{"compound": "reaction CH3C(C)C(C)CH3* + O* → CH3C(C)C(C)CH2* + OH* on the Ru(0001) surface", "method": "harmonic transition-state theory on rev-vdW-DF2", "remark": "this method missed its lab check on barriers", "lg(k_f/s⁻¹) at 200 °C, site-normalised, unit coverages": -2.0, "lg(k_f/s⁻¹) at 300 °C, site-normalised, unit coverages": 0.6, "lg(k_f/s⁻¹) at 400 °C, site-normalised, unit coverages": 2.4, "log10 k_b (s⁻¹ per site, unit coverages) at 300 °C": 6.0}
{"compound": "surface reaction AlF2_ads → AlF_ads + F_ads on single-crystal Mo(321)", "method": "harmonic transition-state theory on r2SCAN+rVV10//rev-vdW-DF2", "remark": "the same calculation in rev-vdW-DF2 missed its lab check on barriers", "log10 of the rate constant of the forward reaction in s⁻¹ at 200 °C": 11.6, "log10 of the rate constant of the forward reaction in s⁻¹ at 300 °C": 11.7, "log10 of the rate constant of the forward reaction in s⁻¹ at 400 °C": 11.8, "log10 k_b (s⁻¹ per site, unit coverages) at 300 °C": 8.6}